DFT results

Task: estimate the rev-vdW-DF2 result for Nb in place of one Si atom 2.1 Å below the Sc-terminated ScSi(010) surface (axes c < a < b, Nb relaxes off the site) (remark: this method missed its lab check on pure metals; a host atom moved far off its site).
Answer: substitution energy (Nb taken from solid Nb, Si returned to solid Si) 3.01 eV and segregation energy (from the like site 5.4 Å deep, negative if this site is favored) -0.62 eV

Task: estimate the rev-vdW-DF2 result for Br in place of one Al atom 2.9 Å below the Al-terminated NiAl(100) surface (remark: this method missed its lab check on pure metals; the clean slab may be magnetic; run without spin, though it may be magnetic).
Answer: substitution energy (Br taken from gaseous HBr minus ½ H2, Al returned to solid Al) 3.96 eV